{"compound": "TaCl3Br", "space_group": "C2/m", "method": "HSE06+D3", "calculated band gap [eV]": 2.17}
{"compound": "Mg3Ru2PtSn3", "space_group": "P-62m", "method": "HSE06", "calculated band gap [eV]": 0.00}